First-principles data

An O atom (bonded to 1 In and 2 Ga; 2.93 Å from the defect) at an O vacancy holding one H (charge -1; as H on metal; the missing O was bonded to 2 In and 1 Ga; nearest metals Ga at 1.6 Å, In at 2.1 Å, In at 2.7 Å, Ga at 3.5 Å and Ga at 3.6 Å) in melt-quenched amorphous InGaZnO4 (quench rate 270 K/ps) was studied in DFT (r2SCAN) (remark: such values missed their lab check; a learned potential made the glass; it may ionize in a larger cell; metals trap two of the electrons, and in HSE06 such forms are almost never as stable as charge +1), where its C_Q (e²qQ/h) of ¹⁷O equals 5.96 MHz and its quadrupolar asymmetry equals 0.59.